HgZn2S3 in Cmc21 was studied in GW (G₀W₀@r²SCAN), where its calculated energy gap equals 2.39 eV.